Simulation summary

A neutral Sb interstitial in K2Sb2ZrS6 in P-3 (33-atom cell, from the pure elements) was studied in SevenNet-l3i5 (machine-learned potential), where its E$_{form}$ equals 1.23 eV.
Within DFT-PBEsol, a neutral Ge vacancy in GeSiO4 in I-4 (30-atom cell, from the pure elements) is found to have an E$_{form}$ of 9.24 eV.
The point defect N$_{\mathrm{i}}^{0}$ in face-centered cubic iridium (vs. pure elements, 27 atoms/cell) was studied in DFT-r2SCAN, where its E$_{form}$ equals 3.51 eV.
Within SevenNet-l3i5 (machine-learned potential), the point defect Ga$_{\mathrm{i}}^{0}$ in Ga$_{3}$AsN$_{2}$ in Cmc2$_{1}$ (vs. pure elements, 36 atoms/cell) is found to have an E$_{form}$ of 2.89 eV.
Within DFT-PBE, a neutral O vacancy (site 3 of 4) in Sc2TaNbO8 in P2 (24-atom cell, from the pure elements) is found to have an E$_{form}$ of 6.54 eV.
The point defect V$_{\mathrm{Si}}^{0}$ (site 1 of 4) in cobalt nickel silicide CoNi$_{3}$Si$_{8}$ in C2/m (vs. pure elements, 36 atoms/cell) was studied in PET-OMat-S (machine-learned potential), where its E$_{form}$ equals 1.23 eV.
Within PW91, the point defect V$_{\mathrm{W}}^{0}$ in W-Rh compound WRh$_{3}$ in P6$_{3}$/mmc (in-plane strain: +1% biaxial, plane: (0001), cell size: 24 atoms, μ_Rh at the Rh-rich limit) (remark: doubtful: it includes the strain energy of another functional's geometry) is found to have an E$_{form}$ of 1.77 eV.
A neutral S vacancy (3-fold site) in a sheet of Cd2SbPS6 (30-atom cell, from the pure elements) was studied in SevenNet-l3i5 (machine-learned potential), where its E$_{form}$ equals -0.26 eV.
A neutral Si vacancy in orthorhombic tridymite (SiO2) in C2221 (36-atom cell, Si-rich) was studied in DFT-PBEsol (remark: doubtful), where its E$_{form}$ equals 14.81 eV.
Within PET-OMat-S (machine-learned potential), a neutral Ga vacancy in MnPtGa in P63/mmc (36-atom cell, from the pure elements) is found to have an E$_{form}$ of 1.44 eV.
Within DFT-PBEsol, the point defect Sb$_{\mathrm{In}}^{0}$ in InBNSb in R3m (vs. pure elements, 28 atoms/cell) is found to have an E$_{form}$ of 1.86 eV.
The point defect Cd$_{\mathrm{i}}^{0}$ in defect chalcopyrite cadmium indium selenide (vs. pure elements, 35 atoms/cell) was studied in r²SCAN+D4 (remark: doubtful: it includes the strain energy of another functional's geometry), where its E$_{form}$ equals 1.56 eV.
The point defect V$_{\mathrm{Ti}}^{0}$ in hafnium titanium selenide HfTiSe$_{4}$ in P-3m1 (vs. pure elements, 24 atoms/cell) was studied in PBE+D3(BJ), where its E$_{form}$ equals 5.78 eV.
Within MACE-MPA-0 (machine-learned potential), the point defect Pd$_{\mathrm{i}}^{0}$ in palladium platinum telluride PdPtTe$_{2}$ in R3m (vs. pure elements, 28 atoms/cell) (remark: doubtful: it includes the strain energy of another functional's geometry) is found to have an E$_{form}$ of 0.01 eV.
A neutral N vacancy (site 2 of 2) in Zr4CN3 in P4/mmm (under +2.4% of biaxial strain in the (001) plane, 32-atom cell, from the pure elements) was studied in DFT-r2SCAN (remark: doubtful), where its E$_{form}$ equals 3.71 eV.
Within AM05, the point defect V$_{\mathrm{O}}^{0}$ in magnesium zinc oxide MgZnO$_{2}$ in R-3m (vs. pure elements, 28 atoms/cell) (remark: doubtful: it includes the strain energy of another functional's geometry) is found to have an E$_{form}$ of 5.38 eV.